Computed values

The (101) face of CuRh2 (I4/mcm) (slab thickness = 7.3 Å) was studied in MACE-MPA-0 (machine-learned potential), where its surface energy equals 1.2 J m-2.

The (11-20) face of zirconium sulfocarbide MAX phase (slab thickness = 5.1 Å) was studied in SevenNet-l3i5 (machine-learned potential), where its surface energy equals 1.7 J m-2.

The (010) face of MnP-type chromium(III) phosphide (slab thickness = 6.0 Å) was studied in PBEsol (remark: doubtful), where its surface energy equals 2.4 J m-2.

Within r²SCAN+rVV10, the (11-20) face of RuMoN2 (P6_3/mmc) (slab thickness = 5.7 Å) (remark: doubtful: it includes the strain energy of another functional's geometry) is found to have a surface energy of 2.3 J m-2.

Within LDA, the (110) face of zircon-type scandium orthoarsenate (I4_1/amd) (slab thickness = 9.7 Å) (remark: doubtful: it includes the strain energy of another functional's geometry) is found to have a surface energy of 1.1 J m-2.

Within CHGNet 0.3.0 (machine-learned potential), the (100) face of ordered Ga0.25Al0.75N (Pmn2_1) (slab thickness = 7.8 Å) is found to have a surface energy of 1.5 J m-2.

The (100) face of perovskite lanthanum lutetium oxide (slab thickness = 11.8 Å) was studied in PBE (remark: doubtful: it includes the strain energy of another functional's geometry), where its surface energy equals 1.0 J m-2.

Within SevenNet-0 (machine-learned potential), the (001) surface of WMo2Si6 (C222) (6.6 Å film) is found to have a surface energy of 1.1 J m-2.

Within LDA, the (11-20) surface of Ga2BSbAs2 (P3m1) (9.7 Å film) (remark: doubtful: it includes the strain energy of another functional's geometry) is found to have a surface energy of 0.8 J m-2.

The (100) face of ordered Sc0.75In0.25N (I4/mmm) (slab thickness = 4.5 Å) was studied in SevenNet-0+D3(BJ) (machine-learned potential), where its surface energy equals 1.4 J m-2.

Within PBE, the (11-20) surface of SrSnMoO6 (P312) (5.3 Å film) (remark: doubtful: it includes the strain energy of another functional's geometry) is found to have a surface energy of 0.7 J m-2.

The (100) face of ordered Hf0.5Ti0.5O2 (I-4m2) (slab thickness = 5.8 Å) was studied in PBEsol (remark: doubtful: the cells may differ in a second way, such as a distortion that only some of them made, so their differences needn't come from the stated change), where its surface energy equals 0.9 J m-2.